a shorted capacitor of wurtzite Al0.67Sc0.33N (0001) between Pt(111) electrodes, 8 cation planes thick, ordered alloy with zigzag chains of the rarer cation, fcc Pt strained to fit the film, abrupt single-domain model, with Al in place of all the outermost cations at its top interface, polarized toward the top interface, planes counted from the interface that the polarization points away from | r2SCAN+rVV10 (remark: not checked against measurements) | mean cation Bader charge in cation plane 1 2.23 e | mean cation Bader charge in cation plane 2 2.23 e | mean cation Bader charge in cation plane 3 2.23 e | mean cation Bader charge in cation plane 4 2.23 e | mean cation Bader charge in cation plane 5 2.23 e | mean cation Bader charge in cation plane 6 2.23 e
short-circuited Mo(110)/Hf0.5Zr0.5O2(001)/Mo(110) capacitor with a polar Pca2_1 film, 8 cation planes thick, ordered alloy, bcc Mo strained to fit the film, abrupt single-domain model, polarization counted from cubic fluorite, with 1/2 O removed for each outermost cation at its top interface, polarized away from the top interface, planes counted from the interface that the polarization points away from | r2SCAN+rVV10 (remark: not checked against measurements) | mean cation Bader charge in cation plane 1 2.28 e | mean cation Bader charge in cation plane 2 2.67 e | mean cation Bader charge in cation plane 3 2.67 e | mean cation Bader charge in cation plane 4 2.67 e | mean cation Bader charge in cation plane 5 2.67 e | mean cation Bader charge in cation plane 6 2.67 e
short-circuited Cr(110)/wurtzite AlN(0001)/Cr(110) capacitor, 8 cation planes thick, bcc Cr strained to fit the film, abrupt single-domain model, planes counted from the interface that the polarization points away from | r2SCAN+rVV10 (remark: not checked against measurements) | mean cation Bader charge in cation plane 1 2.38 e | mean cation Bader charge in cation plane 2 2.40 e | mean cation Bader charge in cation plane 3 2.39 e | mean cation Bader charge in cation plane 4 2.40 e | mean cation Bader charge in cation plane 5 2.40 e | mean cation Bader charge in cation plane 6 2.40 e
a shorted capacitor of polar (Pca21) Hf0.5Zr0.5O2 (111) between V-ended VN(111) electrodes, 6 cation planes thick, ordered alloy, rock-salt VN strained to fit the film, abrupt single-domain model, polarization counted from cubic fluorite, planes counted from the interface that the polarization points away from | r2SCAN+rVV10 (remark: not checked against measurements; the electrode is strained by up to 6.9%; an electrode reconstructed) | mean cation Bader charge in cation plane 1 2.41 e | mean cation Bader charge in cation plane 2 2.67 e | mean cation Bader charge in cation plane 3 2.67 e | mean cation Bader charge in cation plane 4 2.67 e | mean cation Bader charge in cation plane 5 2.67 e | mean cation Bader charge in cation plane 6 2.16 e
t-BaTiO3(001) (space group P4mm) between VN(001) electrodes in short circuit, 17 cation planes thick, ending in TiO2, rock-salt VN strained to fit the film, abrupt single-domain model, planes counted from the interface that the polarization points away from | r2SCAN+rVV10 (remark: not checked against measurements) | mean cation Bader charge in cation plane 1 2.23 e | mean cation Bader charge in cation plane 2 1.57 e | mean cation Bader charge in cation plane 3 2.29 e | mean cation Bader charge in cation plane 4 1.56 e | mean cation Bader charge in cation plane 5 2.29 e | mean cation Bader charge in cation plane 6 1.56 e
short-circuited Rh(111)/wurtzite ZnO(0001)/Rh(111) capacitor, 8 cation planes thick, fcc Rh strained to fit the film, abrupt single-domain model, planes counted from the interface that the polarization points away from | r2SCAN+rVV10 (remark: not checked against measurements) | mean cation Bader charge in cation plane 1 1.26 e | mean cation Bader charge in cation plane 2 1.27 e | mean cation Bader charge in cation plane 3 1.27 e | mean cation Bader charge in cation plane 4 1.27 e | mean cation Bader charge in cation plane 5 1.27 e | mean cation Bader charge in cation plane 6 1.27 e
a shorted capacitor of polar (Pca21) Hf0.5Zr0.5O2 (001) between Rh(110) electrodes, 8 cation planes thick, ordered alloy, fcc Rh strained to fit the film, abrupt single-domain model, polarization counted from cubic fluorite, polarized from bottom to top, with one O moved from the film's outermost layer into the electrode at the bottom interface, one per 79 Å², neutral cell, planes counted from the interface that the polarization points away from | r2SCAN+rVV10 (remark: not checked against measurements; the moved atom left the layer that it was put in) | mean cation Bader charge in cation plane 1 2.56 e | mean cation Bader charge in cation plane 2 2.67 e | mean cation Bader charge in cation plane 3 2.67 e | mean cation Bader charge in cation plane 4 2.67 e | mean cation Bader charge in cation plane 5 2.67 e | mean cation Bader charge in cation plane 6 2.67 e
a shorted capacitor of wurtzite AlN (0001) between V(110) electrodes, 8 cation planes thick, bcc V strained to fit the film, abrupt single-domain model, planes counted from the interface that the polarization points away from | r2SCAN+rVV10 (remark: not checked against measurements) | mean cation Bader charge in cation plane 1 2.39 e | mean cation Bader charge in cation plane 2 2.40 e | mean cation Bader charge in cation plane 3 2.40 e | mean cation Bader charge in cation plane 4 2.40 e | mean cation Bader charge in cation plane 5 2.40 e | mean cation Bader charge in cation plane 6 2.40 e
short-circuited W(110)/Hf0.5Zr0.5O2(001)/W(110) capacitor with a polar Pca2_1 film, 10 cation planes thick, ordered alloy, bcc W strained to fit the film, abrupt single-domain model, polarization counted from cubic fluorite, planes counted from the interface that the polarization points away from | r2SCAN+rVV10 (remark: not checked against measurements) | mean cation Bader charge in cation plane 1 2.44 e | mean cation Bader charge in cation plane 2 2.67 e | mean cation Bader charge in cation plane 3 2.67 e | mean cation Bader charge in cation plane 4 2.67 e | mean cation Bader charge in cation plane 5 2.67 e | mean cation Bader charge in cation plane 6 2.67 e
short-circuited Nb(110)/HfO2(001)/Nb(110) capacitor with a polar Pca2_1 film, 8 cation planes thick, bcc Nb strained to fit the film, abrupt single-domain model, polarization counted from cubic fluorite, planes counted from the interface that the polarization points away from | r2SCAN+rVV10 (remark: not checked against measurements) | mean cation Bader charge in cation plane 1 2.35 e | mean cation Bader charge in cation plane 2 2.65 e | mean cation Bader charge in cation plane 3 2.65 e | mean cation Bader charge in cation plane 4 2.65 e | mean cation Bader charge in cation plane 5 2.66 e | mean cation Bader charge in cation plane 6 2.66 e
short-circuited Ta(110)/ZrO2(001)/Ta(110) capacitor with a polar Pca2_1 film, 8 cation planes thick, bcc Ta strained to fit the film, abrupt single-domain model, polarization counted from cubic fluorite, planes counted from the interface that the polarization points away from | r2SCAN+rVV10 (remark: not checked against measurements) | mean cation Bader charge in cation plane 1 2.38 e | mean cation Bader charge in cation plane 2 2.67 e | mean cation Bader charge in cation plane 3 2.68 e | mean cation Bader charge in cation plane 4 2.68 e | mean cation Bader charge in cation plane 5 2.68 e | mean cation Bader charge in cation plane 6 2.68 e
(0001)-oriented wurtzite-type GaN between Ti(0001) electrodes at zero bias, 8 cation planes thick, hcp Ti strained to fit the film, single domain, planes counted from the interface that the polarization points away from | r2SCAN+rVV10 (remark: not checked against measurements; an electrode reconstructed; an interface reacted) | mean cation Bader charge in cation plane 1 0.61 e | mean cation Bader charge in cation plane 2 1.61 e | mean cation Bader charge in cation plane 3 1.62 e | mean cation Bader charge in cation plane 4 1.62 e | mean cation Bader charge in cation plane 5 1.62 e | mean cation Bader charge in cation plane 6 1.61 e